B2 Ca1 F8 in C2/m, monoclinic; r2SCAN; elastic modulus c46: -19.1 GPa
Al5 Li1 Y6 in Cmmm, orthorhombic; r2SCAN; ρ × λ (worst axis): 34.2 ×10⁻¹⁶ Ω m²
Ba1 Mn2 O24 Sr7 Ti6 in Amm2, orthorhombic; r²SCAN+U shifted to the HSE06 gap; na(589 nm): 2.46; b-axis refractive index at 589 nm: 2.40; refractive index at 589 nm for light polarized along c: 2.39
SrAu4Al2 in I4/mmm; r2SCAN; R at λ = 450 nm: 62 %; R at λ = 550 nm: 65 %; R at λ = 633 nm: 66 %; R at λ = 650 nm: 66 %
Cs2TeF7 in C2/c; r2SCAN; shortest Te–F bond length: 1.99 Å; shortest Cs–F bond length: 2.96 Å
Br2 Ce2 O17 Te7 in P2/c, monoclinic; r2SCAN; enthalpy of formation: -1.60 eV per atom
Bi2 Sb1 Se1 Y4 in P2/m, monoclinic; r²SCAN+rVV10; yttrium 4d density of states at the Fermi energy per eV per yttrium atom: 0.42; bismuth 6s density of states at the Fermi energy per eV per bismuth atom: 0.002; bismuth 6p density of states at the Fermi energy per eV per bismuth atom: 0.083; antimony 5s density of states at the Fermi energy per eV per antimony atom: 0.003; antimony 5p density of states at the Fermi energy per eV per antimony atom: 0.068; selenium 4p density of states at the Fermi energy per eV per selenium atom: 0.045
CrAmCmHfO6 in F-43m; r²SCAN+U; energy above the convex hull: 172 meV atom⁻¹; crystal density: 10.76 g/cm³; total magnetic moment: 3 μB per formula unit; SOC-corrected formation energy: -3.147 eV per atom
B2 Bi1 H1 O5 in P3₁, trigonal; r²SCAN shifted to the HSE06 gap + SOC; direct absorption onset at α = 1 μm⁻¹: 4.36 eV; theoretical excess of the optical onset over the energy gap: 0.04 eV; direct absorption onset at α = 10 μm⁻¹: 4.76 eV; coefficient of direct absorption for 589 nm light: 0.00 per μm; limiting efficiency of a 0.5-micrometre-thick solar cell based on the direct absorption spectrum: 0.0 %
Ni2 Ru1 Ta1 in I4/mmm, tetragonal; r2SCAN; R at λ = 450 nm: 61 %; R at λ = 550 nm: 57 %; R at λ = 633 nm: 56 %; R at λ = 650 nm: 57 %
Cr3 O24 P6 Sb1 in P1, triclinic; r²SCAN+U; elastic modulus c11: 140 GPa; elastic modulus c12: 14.9 GPa; elastic modulus c13: 43.6 GPa; elastic modulus c22: 141 GPa; elastic modulus c23: 46.6 GPa; elastic modulus c33: 102 GPa
B4 Mn2 Mo3 Ti1 in Amm2, orthorhombic; r2SCAN; enthalpy of formation: -0.57 eV per atom